Computed values

DFT-PBEsol run on Zr5CuSn3 [P63/mcm, no. 193] finished: density = 7.87 g/cm³, states at Fermi level = 0.76 per eV per atom
r2SCAN+rVV10 run on LiDy3C [Pm-3m, no. 221] finished: density = 6.94 g/cm³, states at Fermi level = 1.013 per eV per atom
r2SCAN+rVV10 run on Hf2BiS [P-3m1] finished: density = 11.34 g/cm³, energy above competing phases = 118 meV/atom, cohesive energy = 5.64 eV/atom, states at Fermi level = 0.50 per eV per atom
DFT-PBE run on LaCuO [I4/mmm, no. 139] finished: density = 5.67 g/cm³, energy above competing phases = 629 meV/atom, cohesive energy = 4.98 eV/atom, states at Fermi level = 0.52 per eV per atom
DFT (r2SCAN) run on KPdBr3 [Pnma, no. 62] finished: density = 4.62 g/cm³, energy above competing phases = 28 meV/atom, cohesive energy = 2.83 eV/atom, states at Fermi level = 0.27 per eV per atom
DFT-PBE run on YFe6Co6 [Immm, no. 71] finished: density = 7.88 g/cm³, energy above competing phases = 13 meV/atom, cohesive energy = 4.99 eV/atom, states at Fermi level = 0.97 per eV per atom
r2SCAN+rVV10 run on Pa2CdAs4 [I-42d, no. 122] finished: density = 9.22 g/cm³, energy above competing phases = 151 meV/atom, cohesive energy = 4.67 eV/atom
DFT-PBE run on AgCl6 [R-3, no. 148] finished: density = 1.56 g/cm³, energy above competing phases = 137 meV/atom, cohesive energy = 1.61 eV/atom, states at Fermi level = 0.39 per eV per atom
r2SCAN+rVV10 run on VO(OH)2 [Imm2, no. 44] finished: density = 3.37 g/cm³, energy above competing phases = 3 meV/atom, cohesive energy = 4.90 eV/atom [measured: VO(OH)2 (duttonite, C2/c): density = 3.24 g/cm³ (calculated from X-ray cell)]
r2SCAN+U run on olivine MnFeSiO4 finished: density = 4.23 g/cm³, energy above competing phases = -5 meV/atom [measured: density = 4.249 g/cm³ (olivine, 298 K, X-ray diffraction)]
DFT (r2SCAN) run on Mg6Sn2Ge [P-3m1, no. 164] finished: density = 3.46 g/cm³, energy above competing phases = 14 meV/atom, cohesive energy = 2.57 eV/atom
DFT (r2SCAN) run on YBiCl6 [P-6, no. 174] finished: density = 4.21 g/cm³, energy above competing phases = 26 meV/atom, cohesive energy = 3.64 eV/atom
r2SCAN+rVV10 run on SmN [Fm-3m, no. 225] finished: density = 8.53 g/cm³ [measured: density = 8.495 g/cm³ (NaCl type)]
DFT-PBE run on TlFeS2 [C2/m] finished: density = 5.42 g/cm³, energy above competing phases = 3 meV/atom, cohesive energy = 3.72 eV/atom [measured: TlFeS2 (raguinite): density = 6.4 g/cm³]
DFT-PBE run on Cs2HfSe3 [C2/m, no. 12] finished: density = 4.36 g/cm³, energy above competing phases = 52 meV/atom, cohesive energy = 3.96 eV/atom
r2SCAN+rVV10 run on Nb2CS2 [R-3m, no. 166] finished: density = 5.47 g/cm³, cohesive energy = 6.50 eV/atom, states at Fermi level = 0.16 per eV per atom
r2SCAN+rVV10 run on Cs3As2Br9 [P-3m1, no. 164] finished: density = 4.46 g/cm³, energy above competing phases = -55 meV/atom, cohesive energy = 2.80 eV/atom
DFT (r2SCAN) run on MnBeB [Cmcm] finished: density = 5.21 g/cm³, cohesive energy = 4.67 eV/atom, states at Fermi level = 0.14 per eV per atom
DFT (r2SCAN) run on Eu3Al2P4 [C2/c, no. 15] finished: density = 4.97 g/cm³, cohesive energy = 4.23 eV/atom, states at Fermi level = 0.07 per eV per atom [measured: Eu3Al2P4 (phase not stated): density = 4.858 g/cm³ (single crystal, 200 K, X-ray density, X-ray diffraction)]
DFT (r2SCAN) run on CsCuS2 [Cmcm, no. 63], non-spin-polarized finished: density = 3.27 g/cm³, cohesive energy = 3.32 eV/atom
r2SCAN+D4 run on C2N2Se [Cmcm, no. 63] finished: density = 2.15 g/cm³, energy above competing phases = 722 meV/atom
r2SCAN+rVV10 run on CsLiMn2As2 [P4/nmm] finished: density = 4.86 g/cm³, energy above competing phases = 22 meV/atom, cohesive energy = 3.24 eV/atom
DFT (r2SCAN) run on Na4MoO5 [F-43m, no. 216] finished: density = 2.26 g/cm³, energy above competing phases = 181 meV/atom, cohesive energy = 4.29 eV/atom
DFT-PBE run on KNiCrF6 [P4/nmm] finished: density = 3.49 g/cm³, energy above competing phases = 38 meV/atom, cohesive energy = 4.23 eV/atom
DFT (r2SCAN) run on Ta3Ru5B2 [P4/mbm] finished: density = 13.45 g/cm³, energy above competing phases = -57 meV/atom, cohesive energy = 7.36 eV/atom, states at Fermi level = 0.12 per eV per atom
r2SCAN+D4 run on Hg7O6Cl2 [P-1, no. 2] finished: density = 9.19 g/cm³
r2SCAN+U run on adamite-type Co2(PO4)(OH) finished: density = 3.77 g/cm³, energy above competing phases = -21 meV/atom
r2SCAN+rVV10 run on Ba2SbH [P4/nmm] finished: density = 5.21 g/cm³, energy above competing phases = -34 meV/atom, cohesive energy = 3.52 eV/atom
DFT (r2SCAN) run on BaB2S4 [Cc, no. 9] finished: density = 2.93 g/cm³, energy above competing phases = 51 meV/atom, cohesive energy = 4.85 eV/atom
DFT (r2SCAN) run on Ca2MnGe2 [I41/amd, no. 141] finished: density = 4.10 g/cm³, energy above competing phases = 21 meV/atom, cohesive energy = 3.68 eV/atom, states at Fermi level = 0.20 per eV per atom
DFT (r2SCAN) run on LiCuMnSe2 [P2/m, no. 10] finished: density = 5.02 g/cm³, energy above competing phases = 11 meV/atom, cohesive energy = 3.59 eV/atom
DFT (r2SCAN) run on Zr3Co3Zn3H2 [P-62m, no. 189] finished: density = 7.45 g/cm³, energy above competing phases = 68 meV/atom, cohesive energy = 3.97 eV/atom, states at Fermi level = 0.60 per eV per atom